Calculated properties

| crystal | space group | case | theory | remark | specific surface energy [J/m²] |
|---|---|---|---|---|---|
| ordered ZnS0.75Se0.25 (11-20) surface | P3m1, #156 | 7.6 Å film | LDA | - | 0.54 |
| WC-type WN (11-20) surface | - | 5.7 Å film | PBE | - | 1.67 |
| rock-salt InN | Fm-3m | (001) surface, 4.7 Å film | LDA | doubtful: it includes the strain energy of another functional's geometry | 1.08 |
| K2Au3 (100) surface | Immm, #71 | 7.3 Å film | PBEsol | - | 0.50 |
| hexagonal Gd2O3 | P-3m1 | (0001) surface, 11.9 Å film | rigid-ion Morse (force field) | - | 0.55 |
| Hf4AuZn (100) surface | C2/m, #12 | 11.4 Å film | PET-OMat-S (machine-learned potential) | - | 2.16 |
| ordered PtSSe0.5Te0.5 (010) surface | Cm, #8 | 5.6 Å film | r2SCAN | doubtful: it includes the strain energy of another functional's geometry | 0.93 |
| GaSe (11-20) surface | P6_3/mmc, #194 | 13.4 Å film | r2SCAN | doubtful: it includes the strain energy of another functional's geometry | 0.34 |
| NiVTe4 | P21/m | (010) surface, 7.2 Å film | PBEsol | - | 0.64 |
| In2S3 | R-3c | (10-11) surface, 8.2 Å film | MACE-MPA-0 (machine-learned potential) | - | 0.00 |
| ordered Cd0.5Zn0.5Se0.5Te0.5 (11-20) surface | R3m, #160 | 4.3 Å film | PBE | - | 0.19 |
| CuAl2-type Ta2Ni (101) surface | - | 3.8 Å film | PBE | doubtful: it includes the strain energy of another functional's geometry | 2.93 |
| PtCoO2 (11-20) surface | R-3m, #166 | 4.2 Å film | LDA | doubtful: it includes the strain energy of another functional's geometry | 2.24 |
| ordered Hf0.5Ti0.5S2 (010) surface | Pc, #7 | 12.4 Å film | revPBE | doubtful: it includes the strain energy of another functional's geometry | 0.61 |
| LaRu2As2 | I4/mmm | (100) surface, 6.3 Å film | PBE | doubtful: it includes the strain energy of another functional's geometry | 1.46 |
| NaCdSb (010) surface | Pnma, #62 | 7.1 Å film | r2SCAN | - | 0.44 |
| ScInO3 (0001) surface | R-3, #148 | 19.1 Å film | SCAN | doubtful: it includes the strain energy of another functional's geometry | 1.37 |
| Mn3Ge (0001) surface | P6_3/mmc, #194 | 6.3 Å film | PET-OMat-S (machine-learned potential) | - | 1.59 |
| antifluorite Mg2Sn (111) surface | Fm-3m, #225 | 3.9 Å film | r2SCAN | - | 0.56 |
| La2Au2SnAs | P-6m2 | (11-20) surface, 9.4 Å film | PBE | - | 0.73 |
| ScNbC2 | R-3m | (11-20) surface, 7.9 Å film | PET-OMAD-S (machine-learned potential) | - | 3.18 |
| AgAuTe (100) surface | Cmcm, #63 | 4.4 Å film | PET-OMat-S (machine-learned potential) | - | 0.02 |
| Pb3S2Se (001) surface | Immm, #71 | 12.7 Å film | MACE-MPA-0 (machine-learned potential) | - | 0.24 |
| TaP (11-20) surface | P-6m2, #187 | 9.9 Å film | RPBE | doubtful: it includes the strain energy of another functional's geometry | 2.43 |